Simulation summary

## acetic acid adsorbed on bare Ru(10-10), coverage 1.09 per nm², intact
r2SCAN+rVV10 results
shortest O-Ru bond length between adsorbate and surface: 2.06 Å
shortest C-Ru bond length between adsorbate and surface: 2.12 Å
largest change in C-O bond length on adsorption: 0.113 Å
largest change in C-H bond length on adsorption: 0.005 Å
largest change in O-H bond length on adsorption: 0.004 Å